Computed values

SiCl2 adsorbed on the (0001) face of β-Si3N4 carrying 6.0 × 10¹⁴ cm⁻² NH2 and 6.0 × 10¹⁴ cm⁻² NH, coverage 0.67 per nm², intact
functional: r2SCAN+rVV10
remark: at best metastable, as a reacted form is lower in r2SCAN+rVV10
deformation energy of the surface: 0.51 eV
deformation energy of the adsorbate: 0.13 eV
interaction energy of the deformed adsorbate and surface: -2.31 eV
nonlocal dispersion term of the adsorption energy: -0.27 eV
zero-point energy change on adsorption: 0.04 eV
highest harmonic wavenumber of the adsorbate: 440 cm-1

amorphous MoO3 with 4.1 OH/nm² (model of the native oxide on Mo), reaction Hacac → acac* + H* (by O-H scission; Hacac = acetylacetone (enol)), 1.46 nm² cell, gas at 10 Pa
functional: transition-state theory on ωB97M-V//r2SCAN+rVV10
remark: r2SCAN+rVV10 missed its lab check on sticking probabilities; a structure isn't fully relaxed; one patch of a glass that a learned potential made; the product can fall back, so it assumes a further step that takes 1 s; the product is barely a minimum; with estimated vibrations
log10 of the net rate per site in s⁻¹, ignoring competing reactions (150 °C): -7.7
log10 of the net rate per site in s⁻¹, ignoring competing reactions (250 °C): -9.0
log10 of the net rate per site in s⁻¹, ignoring competing reactions (350 °C): -9.9
log10 of the net rate per site in s⁻¹, ignoring competing reactions (450 °C): -10.5

S at the Σ27 (115)[1-10] symmetric tilt grain boundary in fcc Cu, substituting for Cu 2.0 Å from the boundary plane, one solute atom per 1.00 nm²
functional: r2SCAN
remark: this method missed its lab check
segregation energy from a substitutional site in bulk Cu (negative if bound): -0.34 eV

otherwise H-covered Si(110), band of the Si-Cl stretch of Cl bonded to Si (mixed with the motion of the slab's own bonds; one mode per cell) at the reacting site before the step Cl* + H* → HCl(g) (at two bonded surface atoms (Si-Cl and Si-H)), 1.3 nm² cell
functional: rev-vdW-DF2
harmonic wavenumber: 488 cm-1

the gas-phase ligand exchange Al(CH3)2Cl + SiH2Cl2 → AlH(CH3)Cl + SiHCl2CH3
functional: transition-state theory with Eckart tunneling on PBE0-D3(BJ)//ωB97X-D3(BJ)
remark: not checked against measurements
log10 of the rate constant in cm³ molecule⁻¹ s⁻¹ (100 °C, high-pressure limit): -25.2
log10 of the rate constant in cm³ molecule⁻¹ s⁻¹ (200 °C, high-pressure limit): -23.2
log10 of the rate constant in cm³ molecule⁻¹ s⁻¹ (300 °C, high-pressure limit): -21.9
log10 of the rate constant in cm³ molecule⁻¹ s⁻¹ (400 °C, high-pressure limit): -21.0

aqueous conversion of C3H4O4 (singlet, protonated at carboxyl O ×2) to C3H4O4 (singlet, closed by a hydrogen bond from an acidic OH to another of its oxygens, protonated at carboxyl O ×2), ligand, in any protonation state: malonate
functional: LC-ωPBE-D3(BJ)/SMD//B3LYP-D4 with no outer waters
remark: not checked against measurements
standard Gibbs energy change at 25 °C: -5.3 kJ/mol

Cl_O in amorphous In-Zn oxide (In:Zn = 1:3), at an O site originally bonded to Zn at 1.98 Å, Zn at 2.03 Å, Zn at 2.04 Å, In at 2.06 Å, Fermi level at the conduction band minimum, against ½Cl2 and ½O2
functional: HSE06 (relaxed in HSE06)
remark: a learned potential made the glass; not checked against measurements; one site in one model
formation energy (charge +1): 1.68 eV

amorphous mixed oxide of indium, gallium and zinc in the atomic proportions 2:1:2, nearest metal to an H on metal at an O vacancy holding two H (charge 0)
functional: r2SCAN
remark: such values missed their lab check, which had only other elements; a learned potential made the glass; some sites include a lasting rearrangement of the glass
size of the quadrupole coupling C_Q of ¹¹⁵In (mean over 4 sites where that is In): 257 MHz
size of the quadrupole coupling C_Q of ¹¹⁵In (lowest of 4 sites where that is In): 113 MHz
size of the quadrupole coupling C_Q of ¹¹⁵In (highest of 4 sites where that is In): 471 MHz
scatter (1σ) of the size of the quadrupole coupling C_Q of ¹¹⁵In (over 4 sites where that is In): 151 MHz

clean Mo(110), ordered monolayer of the carboxylic acid C3H6O2 (R-COOH → RCOO* + ½ H2, R = ethyl)
functional: r2SCAN+rVV10 on rev-vdW-DF2 geometries
remark: this kind of calculation missed its lab check; at one density or more, a carboxylate has bent over, and binds through its carbon too
packing density with the lowest energy per molecule (out of 3.58, 4.09 and 4.77): 3.58 molecules/nm²

the gas-phase reaction SiBr3N(CH3)2 → SiBr2N(CH3)2 + Br
functional: a collision-limit estimate on ωB97M-V//PBE0-D3(BJ) with Lindemann falloff
remark: not checked against measurements
log10 of an upper bound on the rate constant in s⁻¹ (300 °C, in 100 Pa of N2): -16.8

step in which adsorbed CH3C(C)C(CH3)O and adsorbed O react to give adsorbed CH3C(C)C(CH2)O and adsorbed OH on Ru(0001)
functional: rev-vdW-DF2
remark: not checked against measurements
reaction energy (each species adsorbed separately): 0.48 eV

Sc on Mo's site in free-standing monolayer 2H-MoS2
functional: HSE06
remark: the spin is unsure; may be a broken-symmetry spin state; such sites, shapes and spins missed their lab check
net spin moment (charge +1): 0.0 μB